{"formula": "tetragonal TiVGe", "sg": "P4/nmm", "case": "(101) facet, 9.5 Å thick layer", "xc": "vdW-DF-cx", "remark": "doubtful: it includes the strain energy of another functional's geometry", "surface energy per unit area [J/m²]": 2.9}
{"formula": "tetragonal TiTa2Ge2", "sg": "P4/mbm", "case": "(100) facet, 10.1 Å thick layer", "xc": "HSEsol", "remark": "doubtful: it includes the strain energy of another functional's geometry", "surface energy per unit area [J/m²]": 2.9}
{"formula": "PtSi2", "sg": "Pnnm", "case": "(010) surface, 12.0 Å film", "xc": "HSE06", "remark": "doubtful: it includes the strain energy of another functional's geometry", "surface energy per unit area [J/m²]": 1.5}
{"formula": "orthorhombic Pd3Au4", "sg": "Immm", "case": "(010) facet, 7.9 Å thick layer", "xc": "PBEsol", "surface energy per unit area [J/m²]": 1.6}
{"formula": "monoclinic In4AlP2Sb3", "sg": "Cm", "case": "(010) facet, 4.4 Å thick layer", "xc": "PBEsol", "surface energy per unit area [J/m²]": 0.4}
{"formula": "zinc-blende BP", "case": "(110) facet, 4.8 Å thick layer", "xc": "PBEsol", "surface energy per unit area [J/m²]": 2.2}
{"formula": "WRh5", "sg": "P-62m", "case": "(10-10) surface, 8.1 Å film", "xc": "MACE-MPA-0 (machine-learned potential)", "surface energy per unit area [J/m²]": 2.5}
{"formula": "β-SrCN2", "sg": "R-3m", "case": "(11-20) facet, 7.9 Å thick layer", "xc": "PBEsol", "surface energy per unit area [J/m²]": 0.6}
{"formula": "orthorhombic ZrTaC2", "sg": "Pmmn", "case": "(010) facet, 9.1 Å thick layer", "xc": "HSE06", "remark": "doubtful: it includes the strain energy of another functional's geometry", "surface energy per unit area [J/m²]": 1.6}
{"formula": "tetragonal TaMoO4", "sg": "I41md", "case": "(100) facet, 6.9 Å thick layer", "xc": "PET-OMat-S (machine-learned potential)", "surface energy per unit area [J/m²]": 0.8}
{"formula": "TiMoSn", "sg": "I4/mmm", "case": "(110) surface, 6.7 Å film", "xc": "r2SCAN", "surface energy per unit area [J/m²]": 1.7}
{"formula": "trigonal LaGa2Ge2", "sg": "P-3m1", "case": "(11-20) facet, 4.4 Å thick layer", "xc": "PET-OMat-S (machine-learned potential)", "surface energy per unit area [J/m²]": 0.7}
{"formula": "Au2CuSn3", "sg": "P6322", "case": "(11-20) surface, 11.1 Å film", "xc": "HSE06", "remark": "doubtful: it includes the strain energy of another functional's geometry", "surface energy per unit area [J/m²]": 0.7}
{"formula": "tetragonal ZrAlMoN3", "sg": "I4mm", "case": "(110) facet, 8.6 Å thick layer", "xc": "LDA", "remark": "doubtful: it includes the strain energy of another functional's geometry", "surface energy per unit area [J/m²]": 1.4}
{"formula": "cubic RbKNaSb", "sg": "F-43m", "case": "(110) facet, 8.6 Å thick layer", "xc": "HISS", "remark": "doubtful: it includes the strain energy of another functional's geometry", "surface energy per unit area [J/m²]": 0.3}
{"formula": "Ca4Se3", "sg": "R-3m", "case": "(10-11) surface, 10.6 Å film", "xc": "PBEsol", "remark": "doubtful: the cells may differ in a second way, such as a distortion that only some of them made, so their differences needn't come from the stated change", "surface energy per unit area [J/m²]": 1.0}
{"formula": "tetragonal Fe5Co4", "sg": "I4/mmm", "case": "(110) facet, 5.9 Å thick layer", "xc": "EAM (force field)", "surface energy per unit area [J/m²]": 1.7}
{"formula": "orthorhombic Mg2YPd", "sg": "Cmcm", "case": "(001) facet, 4.1 Å thick layer", "xc": "PBEsol", "surface energy per unit area [J/m²]": 1.1}
{"formula": "monoclinic Ir2PtGe4", "sg": "C2/m", "case": "(001) facet, 5.6 Å thick layer", "xc": "PET-OMat-S (machine-learned potential)", "surface energy per unit area [J/m²]": 1.0}
{"formula": "monoclinic AgZnGaS3", "sg": "Cm", "case": "(010) facet, 7.6 Å thick layer", "xc": "LDA", "remark": "doubtful: it includes the strain energy of another functional's geometry", "surface energy per unit area [J/m²]": 0.5}
{"formula": "tetragonal Ca4Mg5Sc", "sg": "P4/mmm", "case": "(110) facet, 10.7 Å thick layer", "xc": "MACE-MPA-0 (machine-learned potential)", "surface energy per unit area [J/m²]": 0.6}
{"formula": "U2Co3Si", "sg": "P63/mmc", "case": "(10-10) surface, 4.4 Å film", "xc": "LDA", "remark": "doubtful: it includes the strain energy of another functional's geometry", "surface energy per unit area [J/m²]": 2.7}
{"formula": "tetragonal HfTiSi", "sg": "P4/nmm", "case": "(101) facet, 9.9 Å thick layer", "xc": "r2SCAN+SOC", "surface energy per unit area [J/m²]": 2.7}
{"formula": "cubic CaF2", "case": "(311) facet, 16.3 Å thick layer", "xc": "HSE06", "surface energy per unit area [J/m²]": 1.0, "measured": "CaF2 (Fm-3m): surface energy = 0.45 J/m² (experimental)"}
{"formula": "orthorhombic Cd2HgS3", "sg": "Cmc21", "case": "(010) facet, 10.8 Å thick layer", "xc": "Stillinger-Weber (force field)", "surface energy per unit area [J/m²]": 0.7}
{"formula": "Fe2Co", "sg": "P-3m1", "case": "(10-10) surface, 13.7 Å film", "xc": "HSE06", "remark": "doubtful: it includes the strain energy of another functional's geometry", "surface energy per unit area [J/m²]": 2.6}
{"formula": "Pd4AuIn", "sg": "C2/m", "case": "(100) surface, 8.4 Å film", "xc": "vdW-DF-C09", "remark": "doubtful: it includes the strain energy of another functional's geometry", "surface energy per unit area [J/m²]": 2.0}
{"formula": "CaAg2Se2", "sg": "P-3m1", "case": "(11-20) surface, 6.4 Å film", "xc": "PBEsol", "surface energy per unit area [J/m²]": 0.6}
{"formula": "tetragonal NbRh8", "sg": "I4/mmm", "case": "(001) facet, 3.8 Å thick layer", "xc": "PBEsol", "surface energy per unit area [J/m²]": 2.8}
{"formula": "YGe2NbO6", "sg": "Amm2", "case": "(010) surface, 6.2 Å film", "xc": "r2SCAN+D3(BJ)-ATM", "surface energy per unit area [J/m²]": 0.7}
{"formula": "CoNiAl6", "sg": "R3m", "case": "(11-20) surface, 5.5 Å film", "xc": "r2SCAN+rVV10", "remark": "doubtful: it includes the strain energy of another functional's geometry", "surface energy per unit area [J/m²]": 1.4}
{"formula": "trigonal Sr2CN2F2", "sg": "P-3m1", "case": "(11-20) facet, 6.0 Å thick layer", "xc": "r2SCAN", "surface energy per unit area [J/m²]": 0.6}